amorphous HfO$_{2}$ surface with an OH density of 6.7 nm⁻², reaction HfCl4 → HfCl3* + Cl* at a full inhibitor layer of 1,2-ethanedithiol (bound by ethanedithiol + OH* → C2H5S2* + H2O; 3.3 per nm²), less one molecule per cell,, 1.19 nm² cell by r2SCAN+rVV10 (remark: one patch of a glass that a learned potential made; the inhibitors move aside, over an unknown barrier) → transition-state Bader charge of the reacting O atom -1.28 e, transition-state Bader charge of the reacting Cl atom -0.72 e
amorphous SiO$_{2}$ surface with an OH density of 4.1 nm⁻², reaction [C6H6O3P]* + Ru(tmm)(CO)3 → [C6H6O3P]Ru(tmm)(CO)2* + CO (Ru(tmm)(CO)3 = tricarbonyl(trimethylenemethane)ruthenium) at a full inhibitor layer of phenylphosphonic acid (bound by PhPO3H2 + OH* → PC6H6O3* + H2O; 3.4 per nm²), 1.45 nm² cell by r2SCAN+rVV10 (remark: an unconfirmed saddle; one patch of a glass that a learned potential made; the slab has a lower form) → transition-state Bader charge of the reacting O atom -1.48 e, transition-state Bader charge of the reacting Ru atom 0.86 e, transition-state Bader charge of the reacting C atom 1.16 e